First-principles data

Compound & Case & Theory & Remark & Quadrupole coupling C_Q of ⁷¹Ga [MHz] & Field-gradient asymmetry η \\
\hline
melt-quenched amorphous InGaZnO$_4$ (quench rate 3 K/ps) & Ga atom (bonded to 5 O; 3.58 Å from the defect) at an O vacancy holding one H (charge -1; as H on metal; the missing O was bonded to 1 In, 1 Ga and 2 Zn; nearest metals Zn at 1.6 Å, Zn at 1.9 Å, Ga at 2.2 Å, In at 2.6 Å and Ga at 3.0 Å) & r²SCAN & such values missed their lab check; a learned potential made the glass; metals trap two of the electrons, and in HSE06 such forms are almost never as stable as charge +1 & -16.3 & 0.81 \\